| Formula | Case | Theory | Remark | Force constant k of the N–Si stretch (2 nearest Si atoms) [eV/Å²] | N–Si bond-stretching force constant k (3rd–4th closest Si atoms) [eV/Å²] |
|---|---|---|---|---|---|
| Si | nitrogen in an interstitial position, charge -1 | r2SCAN | rough, as an atom is too loosely held to be harmonic; its structure depends on the supercell's size | 30.6 | 0.4 |